Computed values

r²SCAN with HSE06 band edges gives Pb substituting for Tl in orthorhombic thallous formate (Pnna) a number of singly occupied orbitals in the +1 charge state of 0.00, a number of singly occupied orbitals in the 0 charge state of 1 and a number of singly occupied orbitals in the -1 charge state of 0.00. r²SCAN with HSE06 band edges gives a Te vacancy in hexagonal BaGeO6Te (P-6c2) a number of singly occupied orbitals in the +1 charge state of 3, a number of singly occupied orbitals in the 0 charge state of 0.00, a number of singly occupied orbitals in the -1 charge state of 1, a number of singly occupied orbitals in the -2 charge state of 0.00, a number of singly occupied orbitals in the -3 charge state of 1 and a number of singly occupied orbitals in the -4 charge state of 0.00. r²SCAN+rVV10 with HSE06 band edges predicts that a Sb vacancy in rhombohedral AlCdSbTe (R3m) (remark: further charges may be stable) has a number of singly occupied orbitals in the +3 charge state of 0.00, a number of singly occupied orbitals in the +1 charge state of 0.00, a number of singly occupied orbitals in the 0 charge state of 1, a number of singly occupied orbitals in the -1 charge state of 0.00, a number of singly occupied orbitals in the -2 charge state of 1 and a number of singly occupied orbitals in the -3 charge state of 0.00. r²SCAN+rVV10 with HSE06 band edges gives F substituting for Te in tetragonal Cu6NbTe8V (P-42m) (Wyckoff 4n, x = 0.25, y = 0.25, z = 0.37) a number of singly occupied orbitals in the +1 charge state of 0.00 and a number of singly occupied orbitals in the 0 charge state of 1. r²SCAN with HSE06 band edges gives an interstitial H atom in orthorhombic MgO6PdPt2 (Cmmm) (remark: further charges may be stable) a number of singly occupied orbitals in the +1 charge state of 0.00 and a number of singly occupied orbitals in the 0 charge state of 1. r²SCAN+rVV10 with HSE06 band edges predicts that interstitial Sn in chalcopyrite cadmium tin diphosphide (I-42d) (remark: further charges may be stable) has a number of singly occupied orbitals in the +2 charge state of 0.00, a number of singly occupied orbitals in the +1 charge state of 1 and a number of singly occupied orbitals in the 0 charge state of 0.00. r²SCAN with HSE06 band edges gives As substituting for Ge in alpha-PbO2-type germanium(IV) oxide (Pbcn) (remark: further charges may be stable) a number of singly occupied orbitals in the +1 charge state of 0.00 and a number of singly occupied orbitals in the 0 charge state of 1. r²SCAN with HSE06 band edges gives Cl substituting for S in marcasite ferrous disulfide (Pnnm) a number of singly occupied orbitals in the +1 charge state of 0.00, a number of singly occupied orbitals in the 0 charge state of 1 and a number of singly occupied orbitals in the -1 charge state of 0.00. r²SCAN with HSE06 band edges gives O vacancy in SrNb2V2O11 (Cm) (site 4b at 0.47 0.26 0.74) (remark: further charges may be stable; By its imaginary polar vibration the perfect crystal would distort at 0 K, and these numbers are for the undistorted form) a number of singly occupied orbitals in the +2 charge state of 0.00 and a number of singly occupied orbitals in the +1 charge state of 1. r²SCAN with HSE06 band edges predicts that Hf substituting for Al in sapphire (aluminum(III) oxide) has a number of singly occupied orbitals in the +1 charge state of 0.00, a number of singly occupied orbitals in the 0 charge state of 1, a number of singly occupied orbitals in the -1 charge state of 0.00 and a number of singly occupied orbitals in the -2 charge state of 1. r²SCAN with HSE06 band edges predicts that vanadium substituting for Ca in trigonal As2CaO6 (P-31m) (remark: further charges may be stable) has a number of singly occupied orbitals in the +3 charge state of 0.00, a number of singly occupied orbitals in the +2 charge state of 1, a number of singly occupied orbitals in the +1 charge state of 2 and a number of singly occupied orbitals in the 0 charge state of 3. r²SCAN with HSE06 band edges gives interstitial Sr in cubic La2O4Sr (Fd-3m) (remark: further charges may be stable) a number of singly occupied orbitals in the +2 charge state of 0.00 and a number of singly occupied orbitals in the +1 charge state of 1. r²SCAN with HSE06 band edges predicts that an Al vacancy in orthorhombic AlInN2 (Pna21) (remark: further charges may be stable) has a number of singly occupied orbitals in the +3 charge state of 0.00, a number of singly occupied orbitals in the +2 charge state of 1, a number of singly occupied orbitals in the +1 charge state of 0.00, a number of singly occupied orbitals in the 0 charge state of 3, a number of singly occupied orbitals in the -1 charge state of 2 and a number of singly occupied orbitals in the -2 charge state of 1. r²SCAN with HSE06 band edges predicts that Mg substituting for Ga in β-AlGaO3 (remark: further charges may be stable) has a number of singly occupied orbitals in the 0 charge state of 1 and a number of singly occupied orbitals in the -1 charge state of 0.00. r²SCAN with HSE06 band edges predicts that interstitial Cd in CdPdF6 (R-3) (remark: further charges may be stable) has a number of singly occupied orbitals in the +2 charge state of 0.00, a number of singly occupied orbitals in the +1 charge state of 1 and a number of singly occupied orbitals in the 0 charge state of 2. r²SCAN with HSE06 band edges predicts that an Al-on-Ca antisite in tetragonal C3A (I4/mmm) (on the 2a site, fractional coordinates 0, 0, 0) has a number of singly occupied orbitals in the +1 charge state of 0.00 and a number of singly occupied orbitals in the 0 charge state of 1.